Calculated properties

[r2SCAN+U and HSE06] aluminum tungsten oxide AlWO4 [No. 14]: electronic dielectric constant = 5.59, phonon contribution to the static permittivity = 21.2, refractive index = 2.37, linear birefringence = 0.304, sub-bandgap reflectance = 0.165, electronic polarizability α_e = 8.79 Å³ per formula unit
[HSE06] copper gallium fluoride CuGaF6 [No. 148]: electronic dielectric constant = 2.93, refractive index = 1.71, linear birefringence = 0.040, sub-bandgap reflectance = 0.069, electronic polarizability α_e = 8.31 Å³ per formula unit
[r²SCAN] copper titanium selenide Cu4TiSe4 [No. 121]: electronic dielectric constant = 9.78, phonon contribution to the static permittivity = 0.92, refractive index = 3.13, linear birefringence = 0.035, sub-bandgap reflectance = 0.266, electronic polarizability α_e = 31.6 Å³ per formula unit
[r2SCAN and HSE06] copper magnesium oxide CuMg3O4 [No. 65]: electronic dielectric constant = 3.51, phonon contribution to the static permittivity = 8.28, refractive index = 1.87, linear birefringence = 0.043, sub-bandgap reflectance = 0.092, electronic polarizability α_e = 8.15 Å³ per formula unit